DFT results

r2SCAN+rVV10 predicts that a wurtzite-type Al0.67Sc0.33N(0001) capacitor with Ti-terminated TiN(111) electrodes at zero bias (8 cation planes thick, ordered alloy with zigzag chains of the rarer cation, rock-salt TiN strained to fit the film, abrupt single-domain model, polarized from bottom to top, with one added N atom in the bottom electrode, one per 55 Å², neutral cell, planes counted from the interface that the polarization points away from) (remark: not checked against measurements; the electrode is strained by up to 5.6%; an electrode reconstructed; the added atom left the layer that it was put in) has a defect-induced band shift relative to the Fermi level in cation plane 7 of 0.00 eV and a defect-induced band shift relative to the Fermi level in cation plane 8 of 0.02 eV.

r2SCAN+rVV10 gives a shorted metal-ferroelectric-metal structure of Pca2_1 Hf0.5Zr0.5O2(001) with Ag(111) as top and bottom electrodes (8 cation planes thick, ordered alloy, fcc Ag strained to fit the film, abrupt single-domain model, polarization counted from cubic fluorite, polarized from bottom to top, with one O moved from the film's outermost layer into the electrode at the bottom interface, one per 79 Å², neutral cell, planes counted from the interface that the polarization points away from) (remark: not checked against measurements) a defect-induced band shift relative to the Fermi level in cation plane 7 of 0.01 eV and a defect-induced band shift relative to the Fermi level in cation plane 8 of -0.01 eV.